We ran DFT (r2SCAN) on HfO2 in the monoclinic P21/c structure, La content 6.25% of cation sites, oxygen-vacancy content 1.56% compensating and 3.12% uncompensated, per oxygen site (stress-free, one quasi-random Hf30La2O61 cell) (remark: not checked against measurements) and found that its shortest lattice parameter of the pseudocubic cell is 5.120 Å, its intermediate axis length of the pseudocubic unit cell is 5.213 Å and its longest pseudocubic lattice parameter is 5.292 Å.

When the gas-phase dissociative electron attachment e⁻ + SnMe3I → SnMe3 + I⁻ is calculated with CCSD(T)//ωB97X-D3(BJ) (remark: not checked against measurements), the thermodynamic threshold energy at 0 K is 0.10 eV.

When the first transition state in the aqueous cleavage of the Zr-O bond of Zr(OH)3-OSi(OH)3 (a cluster model of a silicate of Zr) by HF2⁻ (3 further explicit waters, etchant at 1 mol/L, a path on which the metal first binds the new group; at this point: Zr-F forms) is calculated with ωB97M-V/SMD//B3LYP-D4, the Wiberg bond index of the Zr–O bond to the leaving group is 0.70, the IAO charge on the central Zr atom is 1.74 e, the leaving-oxygen IAO charge is -0.98 e and the bond order (Wiberg) of the nascent Zr–F bond is 0.09.

We ran PBE0-D3(BJ) on the gas-phase reaction RhCl(cod) → RhCl + cod (cod: 1,5-cyclooctadiene) (remark: not checked against measurements; spin-orbit coupling is treated only roughly) and found that its bond dissociation enthalpy at 298 K is 331.1 kJ/mol and its ΔS(298 K, 1 bar) for the reaction is 189 J/(mol K).